DFT-HSE06 run on alpha-Al₂O₃, Mn-for-Al substitution, net spin 4 μB at charge 0 and 5 μB at charge -1 (remark: such energies were too low in their lab check) finished: vertical photoluminescence energy for electron capture at charge 0 = 2.54 eV, vertical defect-to-conduction-band transition energy, initial charge -1 = 5.85 eV, vertical emission energy for recombination of a valence band hole with the defect in charge state -1 = 2.26 eV, vertical optical ionization energy, hole to the valence band, initial charge state 0 = 5.57 eV
DFT-HSE06 run on β-Si₃N₄ in P6₃/m, Hf-for-Si substitution next to an O interstitial, net spin 1 μB at charge -1 and 0 μB at charge -2, in a metastable form at charge -2 (remark: one charge is never the lowest (negative U); such energies were too low in their lab check) finished: vertical photoluminescence energy for electron capture at charge -1 = 1.91 eV, vertical defect-to-conduction-band transition energy, initial charge -2 = 4.65 eV, vertical emission energy for recombination of a valence band hole with the defect in charge state -2 = 1.12 eV, vertical optical ionization energy, hole to the valence band, initial charge state -1 = 3.86 eV
DFT-HSE06 run on 4H-SiC in P63mc, Ge on Si's site next to interstitial H, on the quasi-cubic site of Si, net spin 1 μB at charge 0 and 0 μB at charge -1 (remark: one charge is never the lowest (negative U); the pair isn't bound at some charges; such energies were too low in their lab check) finished: vertical photoluminescence energy for electron capture at charge 0 = 1.22 eV, vertical defect-to-conduction-band transition energy, initial charge -1 = 2.56 eV, vertical emission energy for recombination of a valence band hole with the defect in charge state -1 = 0.58 eV, vertical optical ionization energy, hole to the valence band, initial charge state 0 = 1.92 eV
DD-r2SCAN run on InGaZnO₄ in P2/m, Li-for-Zn substitution next to a Sn-for-In substitution, with its cations ordered, on the In site with 6 O neighbours at a mean 2.19 Å, net spin 2 μB at charge +2 and 1 μB at charge +1 (remark: the pair isn't bound at some charges; such values missed their lab check) finished: vertical photoluminescence energy for electron capture at charge +2 = 2.17 eV, vertical optical ionization energy, hole to the valence band, initial charge state +2 = 1.92 eV
DFT-r2SCAN run on wurtzite GaN in P6₃mc, Cd-for-Ga substitution next to a Mg-for-Ga substitution, net spin 2 μB at charge 0 and 1 μB at charge -1 (remark: such energies were too low in their lab check) finished: vertical photoluminescence energy for electron capture at charge 0 = 1.99 eV, vertical defect-to-conduction-band transition energy, initial charge -1 = 2.33 eV, vertical optical ionization energy, hole to the valence band, initial charge state 0 = 0.38 eV
DFT-HSE06 run on monoclinic HfO2 in P21/c, Ti on Hf's site next to interstitial H, net spin 0 μB at charge +1 and 1 μB at charge 0, in a metastable form at charge +1 (remark: such energies were too low in their lab check) finished: vertical photoluminescence energy for electron capture at charge +1 = 1.37 eV, vertical defect-to-conduction-band transition energy, initial charge 0 = 3.45 eV
DD-r2SCAN run on rhombohedral perovskite LaAlO₃, Sr-for-La substitution, net spin 2 μB at charge +1 and 1 μB at charge 0 (remark: such values missed their lab check) finished: vertical photoluminescence energy for electron capture at charge +1 = 4.57 eV, vertical optical ionization energy, hole to the valence band, initial charge state +1 = 1.67 eV
DFT-r2SCAN run on α-quartz SiO₂, C-for-Si substitution next to an O vacancy, net spin 0 μB at charge +2 and 1 μB at charge +1, in a metastable form at charge +2 (remark: one charge is never the lowest (negative U); such energies were too low in their lab check) finished: vertical photoluminescence energy for electron capture at charge +2 = 1.79 eV, vertical optical ionization energy, hole to the valence band, initial charge state +2 = 4.81 eV